{"compound": "melt-quenched amorphous 62.7ZrO2·18.3Ta2O5·18.9HfO2", "method": "DFT-r2SCAN", "remark": "a learned potential made the glass", "static dielectric constant": 21.624}
{"compound": "melt-quenched amorphous Al0.7Si0.19B0.11O0.865N0.487", "method": "DFT-r2SCAN", "remark": "a learned potential made the glass", "static dielectric constant": 7.758}
{"compound": "melt-quenched amorphous 34.2Ta2O5·34.9ZrO2·30.9TiO2", "method": "DFT-r2SCAN", "remark": "a learned potential made the glass", "static dielectric constant": 18.788}
{"compound": "amorphous Si52Mg31B17 oxynitride with 23% N", "method": "DFT-r2SCAN", "remark": "a learned potential made the glass", "static dielectric constant": 6.400}
{"compound": "melt-quenched amorphous 78.8ZrO2·17.6Ta2O5·3.6La2O3", "method": "DFT-r2SCAN", "remark": "a learned potential made the glass", "static dielectric constant": 22.136}
{"compound": "melt-quenched amorphous 75.8SiO2·24.2B2O3", "method": "DFT-r2SCAN", "remark": "a learned potential made the glass", "static dielectric constant": 3.746}
{"compound": "melt-quenched amorphous 80.4ZnO·8.7In2O3·10.9WO3", "method": "DFT-r2SCAN", "remark": "a learned potential made the glass", "static dielectric constant": 15.866}
{"compound": "melt-quenched amorphous Ge26Se56S18", "method": "DFT-r2SCAN", "remark": "a learned potential made the glass", "static dielectric constant": 6.902}
{"compound": "melt-quenched amorphous Si0.58Al0.24Zr0.18O0.882N0.665", "method": "DFT-r2SCAN", "remark": "a learned potential made the glass", "static dielectric constant": 9.609}
{"compound": "amorphous Ge37In18Se45", "method": "DFT-r2SCAN", "remark": "a learned potential made the glass", "static dielectric constant": 24.397}
{"compound": "melt-quenched amorphous Al0.77Ba0.15B0.08O0.788N0.424", "method": "DFT-r2SCAN", "remark": "a learned potential made the glass", "static dielectric constant": 9.848}
{"compound": "amorphous Zr75La17Hf8 oxide", "method": "DFT-r2SCAN", "remark": "a learned potential made the glass", "static dielectric constant": 23.567}
{"compound": "melt-quenched amorphous 70.9La2O3·29.1ZrO2", "method": "DFT-r2SCAN", "remark": "a learned potential made the glass", "static dielectric constant": 27.919}
{"compound": "melt-quenched amorphous (SnO2)0.726(In2O3)0.274", "method": "DFT-r2SCAN", "remark": "a learned potential made the glass", "static dielectric constant": 14.422}
{"compound": "melt-quenched amorphous Ge8Si8Te9Se75", "method": "DFT-r2SCAN", "remark": "a learned potential made the glass", "static dielectric constant": 9.197}
{"compound": "melt-quenched amorphous Ge48Si12Se40", "method": "DFT-r2SCAN", "remark": "a learned potential made the glass", "static dielectric constant": 18.359}